Simulation summary

Q: What does r2SCAN meta-GGA give for cubic titanium disulfide in Fd$\bar{3}$m, #227?
A: The magnetic moment is 0.00 μB per atom.

Q: What does r2SCAN meta-GGA give for YScSi in I4/mmm?
A: The maximum local moment m$_{max}$ is 0.22 μB, the μ$_{0M}$ is 0.14 T, the absolute value of the spin polarization at E$_{F}$ is 44 % and the E(lowest non-FM order) − E(FM) is 10 meV per magnetic atom.

Task: estimate the r2SCAN+DMFT at 600 K with a fixed double counting, paramagnetic result for ScFeGe in P$\bar{6}$2m, #189.
Answer: DMFT gap in the paramagnetic phase 0.0 eV, highest DMFT-calculated instantaneous local moment along the quantization axis 2.11 μB and local magnetic moment at long times in dynamical mean-field theory 1.27 μB

Q: What does r2SCAN meta-GGA give for the (210) surface of TaCoSi in Pnma (no spin)?
A: The E$_{vac}$ − E$_{F}$ is 4.67 eV.

Q: What does r2SCAN+rVV10 give for Ag$_{3}$BiTe$_{4}$(111) surface in C2/m, #12?
A: The specific surface energy is 0.47 J m⁻².

Task: estimate the r2SCAN meta-GGA result for Mn$_{5}$B$_{3}$(102) surface in I4/mcm, #140.
Answer: E$_{vac}$ − E$_{F}$ 4.37 eV

Task: estimate the r2SCAN meta-GGA result for AlB2-type magnesium diboride.
Answer: E$_{f}$ -0.18 eV per atom
When it is measured, the formation enthalpy is -13.3 kcal/mol (298 K).

Task: estimate the derived from DFT (r2SCAN) result for Bi$_{2}$S$_{6}$O$_{21}$ in P$\bar{1}$, #2.
Answer: r²SCAN bandgap before the G₀W₀ correction 4.92 eV

Task: estimate the r2SCAN+U result for Mn$_{2}$O(BO$_{3}$) in P2$_{1}$/c, #14 (remark: not an altermagnet).
Answer: spin polarisation of the current along its most favourable direction 0.00 %, max. AM spin splitting 0.00 eV and mean altermagnetic band splitting 0.000 eV

Q: What does HSE06 hybrid DFT give for MnSiO3 in C2/c?
A: The calculated bandgap is 4.21 eV.

Task: estimate the the RPA on a reaction (on r2SCAN's orbitals) result for sulvanite Cu$_{3}$VS$_{4}$.
Answer: energy required to release solid sulfur (RPA) 0.99 eV per S atom

Task: estimate the anisotropic Eliashberg theory in PBEsol result for Nb5Ge4 in Pnma.
Answer: superconducting critical temperature T$_{c}$ (anisotropic Migdal–Eliashberg) 5.2 K